optB88-vdW predicts that kesterite-type Cu₂ZnGeS₄ has a V/N of 19 Å3/atom.
vdW-DF3-opt2 predicts that rocksalt YbTe has a formation energy from the elements of -1.6 eV per atom.
HSEsol gives AlN (remark: of the electrons alone, at long wavelengths) an index of refraction of 2.04 and a birefringence Δn of 0.0443. Measurements on AlN (P63mc) find a refractive index of 2.15 (wurtzite, 300 K, infrared).
AM05 gives layered LiVO₂ a total magnetic moment per atom of 0.0 μ_B/atom.